Simulation summary

Task: estimate the rev-vdW-DF2 result for the band of the twist of CH2 bonded to C and Zn (mixed with the rock of CH3 bonded to C; one mode per cell) at the reacting site after the step Hf-O-H* + ZnEt2 → Hf-O-ZnEt* + C2H6 (earlier: HfCl4 binds at O-H and loses Cl as HCl, then H2O replaces the grafted group's Cl with OH, releasing HCl (three times)) on α-cristobalite SiO2(101) with 4.9 single silanols per nm² (1.6 nm² cell) (remark: not checked against measurements; the product may have lower forms).
Answer: infrared intensity (per cell, field normal to the surface) 1.5 km/mol